Computed values

r2SCAN gives palladium on the zirconium site in Hf1 O4 Zr1 (P-1, #2) (an ordered alloy) a Q_Bader(Pd), q = 0 of 1.52 e, a Q_Bader(Pd), q = -1 of 1.32 e, a Q_Bader(Pd), q = -2 of 0.93 e, a Q_Bader(Pd), q = -3 of 0.60 e and a Q_Bader(Pd), q = -4 of 0.11 e. r2SCAN ΔSCF gives the O atom (of those within 4 Å) whose 1s level changes most at an O vacancy holding one H (charge -1; with two electrons trapped on metals) in amorphous multicomponent oxide with In, Ga and Zn cations in a mole ratio of 1:3:6 (remark: not checked against measurements; a learned potential made the glass; without the cell's charged background, about 0.2 eV higher per unit of positive charge; some sites may ionize in a larger cell; some sites aren't minima in HSE06; some sites include a lasting rearrangement of the glass; most sites are probably less stable than at charge +1) a mean shift in O 1s core-electron binding energy (ΔCEBE) across the 3 sites whose first coordination shell is 1 In, 1 Ga and 2 Zn, measured from the O average in the defect-free film of -0.56 eV and an average O 1s binding energy shift of the 5 O atoms coordinated by 4 Zn, with respect to the O average in the defect-free film of -0.58 eV. r2SCAN+rVV10 predicts that the band of the less bonded S-H stretch of hydrogen-bonded SH2 bonded to Zn (2 modes per cell) at the reacting site before the step S-H* + MoO2Cl2 → S-MoO2Cl* + HCl on ZB ZnS(110) at a coverage of 1 H2S per top-layer Zn (2/3 as H2S*, 1/3 as SH* + H*) (1.2 nm² cell) has an ω_harm (lowest mode of the band) of 2444 cm⁻¹ and a harmonic vibrational frequency of the band's highest mode of 2451 cm⁻¹. r2SCAN predicts that ordered Co-for-Ru substitution (1 per 16 Ru sites) in Ru (P63/mmc, #194) (neutral Ru15Co cell of symmetry P-6m2, in tension along [0001], other stresses relaxed) has a total magnetization per 16-atom cell under 9.3% tensile strain of 0.60 μB, a total magnetization per 16-atom cell under 10% tensile strain of 0.35 μB and a total magnetization per 16-atom cell under 12.5% tensile strain of -0.41 μB. r2SCAN molecular dynamics predicts that the recoil ejection of N from the surface of (100) face of VN with no adsorbed species (kick along the outward normal to the N atom, which has 5 N-V bonds to the surface and lies 0.09 Å below the highest atom, 0.67 nm² cell at 0 K, one trajectory after a recoil of 8.088 eV) has an upward displacement of the N atom at 5.2 fs of 0.54 Å, an upward displacement of the N atom at 10.95 fs of 1.07 Å, an upward displacement of the N atom at 16.74 fs of 1.51 Å, an upward displacement of the N atom at 26.14 fs of 2.03 Å, an upward displacement of the N atom at 39.63 fs of 2.56 Å and an upward displacement of the N atom at 56.33 fs of 3.06 Å. HSE06 ΔSCF on r2SCAN geometries predicts that the vacancy-vacancy pair (V_O–V_O) in alpha-quartz GeO2 (charge +2, atom: Ge with 2 O at 1.80 to 1.83 Å, 1.3 Å from the defect) (remark: such values missed their lab check; an unsure alignment) has a binding-energy shift of the Ge 2p photoemission peak from its position in the defect-free material of 0.06 eV. ωB97M-V//ωB97X-D3(BJ) predicts that the gas-phase dissociation NbCl5(SMe2) → NbCl4(SMe2) + Cl (remark: not checked against measurements) has a bond strength (BDE, 0 K) of 2.71 eV. HSE06 ΔSCF on r2SCAN+rVV10 geometries gives a Cl atom (in ClOS; bonded to S, and to Zr of the surface) of reacted SOCl2 (split into ClOS (on O and Zr) and Cl (on Zr)) on bare monoclinic ZrO2(-111) (coverage 0.75 per nm²) (remark: not checked against measurements; other products may be lower) a Cl 2p3/2 XPS chemical shift referenced to the Cl atom bonded to S in the free SOCl2 molecule of -2.43 eV. r2SCAN predicts that an O atom (bonded to 3 In and 1 Zn; 3.92 Å from the defect) at an O vacancy (charge +2; the missing O was bonded to 3 In; nearest metals In at 2.3 Å, In at 2.5 Å, In at 3.2 Å, In at 3.6 Å and In at 3.7 Å) in non-crystalline In-Zn oxide of metal composition In:Zn = 5:1 (remark: not checked against measurements; a learned potential made the glass; includes a lasting rearrangement of the glass; without the cell's charged background, about 0.2 eV higher per unit of positive charge; with the core hole its sign may differ) has an initial-state ΔBE(O 1s) vs. the O mean in the defect-free film of -0.44 eV and an O 1s binding energy shift in the initial-state approximation, relative to the same atom without the defect of 0.24 eV. HSE06 on r2SCAN geometries predicts that As-site Sb in the core of the 30° As-core Shockley partial in As1 Ga1 (F-43m, #216) (Burgers vector 1/6⟨112⟩, line along ⟨110⟩, glide plane (111), core structure: glide set, with its core atoms paired along the line, one defect per 16.0 Å of line) (remark: not checked against measurements) has a ground-state charge of the core-segregated defect with EF at the middle of the band gap of 0.00 e and a stable q (bulk site, EF − EV = Eg/2) of 0.00 e. PBEsol on HSE06 geometries gives the sulfur-manganese pair (S_N–Mn_Ga) in wurtzite GaN (P63mc, #186) (charge +1, spin 2, about Cs symmetry, nucleus: Mn with 3 N at 1.90 to 1.97 Å and 1 S at 2.34 Å, part of the defect and with the most spin) a site spin magnetisation (Voronoi-cell integration) of 3.480 electrons. harmonic transition-state theory on optB88-vdW//rev-vdW-DF2 gives the reaction MoO2(acac)2* → MoO(acac)2* + O* on Mo(110) precovered with 24.0 B per nm² (1.75 nm² cell, acac: acetylacetonate) (remark: the same calculation in rev-vdW-DF2 missed its lab check on clean surfaces' barriers; a ligand has nearly left the adsorbed molecule; the barrier may be too high, as the path starts above the reactants' lowest state; the search may have missed a lower arrangement of the layer; may be too fast, as any rise to the separated fragments isn't counted) a log10 of the forward rate coefficient in s⁻¹ at 200 °C of -2.6, a log10 of the forward rate coefficient in s⁻¹ at 300 °C of 0.0 and a log10 of the forward rate coefficient in s⁻¹ at 400 °C of 1.9. RPBE on r2SCAN geometries predicts that cadmium on the nitrogen site in N1 W1 (Pm-3m, #221) (rich limits set by the pure elements or spontaneous vacancies, ignoring other compounds) (remark: not checked against measurements) has a defect formation energy of dissolved Cd, W-rich chemical potentials, bulk Cd reference of 4.70 eV and a defect formation energy of dissolved Cd, N-rich chemical potentials, bulk Cd reference of 5.17 eV. RPBE predicts that Ga1 P1 (P63mc, #186) (wurtzite structure, in tension along [0001], other stresses relaxed) has a σ_true at 13.8% tensile strain of 12.5 GPa, a σ_true at 15% tensile strain of 12.5 GPa, a σ_true at 16.2% tensile strain of 12.0 GPa and a σ_true at 17.5% tensile strain of 11.4 GPa. r2SCAN+rVV10 predicts that a surface O atom (bonded to H and 2 Al, and to Al of the adsorbate; donating an H bond to O; 0.1 Å above the adsorbate-free surface's top heavy atom) beside the adsorbed product of the step O-AlEt2* + H2O2 → O-AlEt(OEt)* + H2O (earlier: AlEt3 monomer binds at O-H and loses Et as C2H6) on hydroxylated α-Al2O3(0001), with 15.3 bridging OH per nm² (coverage 0.73 per nm²) (remark: the product may have lower forms) has an oxygen–hydrogen bond length of 1.00 Å, a shortest O–Al bond length of 1.89 Å, a maximum bond distance r_max(O–Al) of 2.22 Å, an O(surface)-Al(adsorbate) bond distance of 1.86 Å and a H···O distance of the donated hydrogen bond of 1.78 Å. HSE06 gives the hydrogen-silicon pair (H_i–Si_B) in hexagonal BN (at the measured lattice, charge +1, spin 1/2, about Cs symmetry, nucleus: H with 1 N at 1.03 Å, part of the defect, 2.24 Å from the atom with the most spin) (remark: this charge is never the stable one) a ¹H HFC Axx (principal value of smallest magnitude) of 20.6 MHz, an intermediate-magnitude principal value of the ¹H hyperfine tensor of 25.9 MHz and a largest-magnitude principal value of the ¹H hyperfine tensor of 32.3 MHz.